DFT results

Formula  Case  Functional  Remark  Result
InGaZnO4 quenched into the amorphous state at 3 K ps⁻¹  Ga atom (bonded to 4 O; 3.39 Å from the defect) at an O vacancy (charge +2; the missing O was bonded to 2 In, 1 Ga and 1 Zn; nearest metals In at 2.4 Å, In at 2.5 Å, Zn at 2.5 Å, Ga at 2.9 Å and Ga at 3.4 Å)  HSE06 on r2SCAN geometries  such values missed their lab check; a learned potential made the glass  quadrupole coupling C_Q of ⁷¹Ga 16.3 MHz
amorphous mixed oxide of indium, gallium and zinc in the atomic proportions 1:3:2  Ga atom (bonded to 5 O; 3.97 Å from the defect) at interstitial H (charge +1; as a hydroxyl; nearest metals Zn at 2.4 Å, Zn at 2.5 Å, Ga at 2.6 Å, Zn at 2.7 Å and In at 2.7 Å)  HSE06 on r2SCAN geometries  such values missed their lab check; a learned potential made the glass  quadrupole coupling C_Q of ⁷¹Ga 12.8 MHz
amorphous mixed oxide of indium, gallium and zinc in the atomic proportions 2:3:1  Ga atom (bonded to 4 O; 3.87 Å from the defect) at an O vacancy holding two H (charge 0; as two H on metals; the missing O was bonded to 2 In, 1 Ga and 1 Zn; nearest metals In at 1.8 Å, Ga at 2.1 Å, Zn at 2.4 Å, In at 2.4 Å and In at 3.4 Å)  DFT (r2SCAN)  such values missed their lab check; a learned potential made the glass  quadrupole coupling C_Q of ⁷¹Ga -15.1 MHz; field-gradient asymmetry η 0.44
amorphous mixed oxide of indium, gallium and zinc in the atomic proportions 2:2:1  Ga atom (bonded to 5 O; 3.84 Å from the defect) at interstitial H (charge -1; as H on metal; nearest metals Ga at 1.8 Å, Zn at 1.9 Å, In at 2.0 Å, Ga at 3.3 Å and Zn at 3.7 Å)  DFT (r2SCAN)  such values missed their lab check; a learned potential made the glass; usually not the lowest form at this charge  quadrupole coupling C_Q of ⁷¹Ga -16.5 MHz; field-gradient asymmetry η 0.81
Ga2O3 (amorphous)  Ga atom (bonded to 4 O; 3.78 Å from the defect) at interstitial H (charge -1; as a hydroxyl; nearest metals Ga at 2.4 Å, Ga at 2.7 Å, Ga at 2.8 Å, Ga at 2.9 Å and Ga at 3.1 Å)  HSE06 on r2SCAN geometries  such values missed their lab check; a learned potential made the glass; metals trap two of the electrons, and in HSE06 such forms are almost never as stable as charge +1  quadrupole coupling C_Q of ⁷¹Ga -12.6 MHz
amorphous In-Ga oxide (In:Ga = 3:1)  Ga atom (bonded to 4 O; 3.98 Å from the defect) at an O vacancy holding one H (charge -1; as H on metal; the missing O was bonded to 2 In and 1 Ga; nearest metals In at 2.0 Å, In at 2.0 Å, In at 3.4 Å, In at 3.4 Å and In at 3.5 Å)  HSE06 on r2SCAN geometries  such values missed their lab check; a learned potential made the glass; metals trap two of the electrons, and in HSE06 such forms are almost never as stable as charge +1  quadrupole coupling C_Q of ⁷¹Ga 15.4 MHz
amorphous Ga-Zn oxide (Ga:Zn = 1:5)  Ga atom (bonded to 4 O; 3.97 Å from the defect) at an O vacancy holding one H (charge -1; as H on metal; the missing O was bonded to 4 Zn; nearest metals Zn at 1.8 Å, Zn at 1.8 Å, Zn at 2.2 Å, Zn at 2.7 Å and Zn at 3.3 Å)  LAK on r2SCAN geometries  such values missed their lab check; a learned potential made the glass; metals trap two of the electrons, and in HSE06 such forms are almost never as stable as charge +1  quadrupole coupling C_Q of ⁷¹Ga -16.9 MHz
amorphous mixed oxide of indium, gallium and zinc in the atomic proportions 1:4:1  Ga atom (bonded to 5 O at 1.87 to 2.02 Å), defect-free, quenched sample 2  r2SCAN with semicore states  such values missed their lab check; a learned potential made the glass  quadrupole coupling C_Q of ⁷¹Ga -18.3 MHz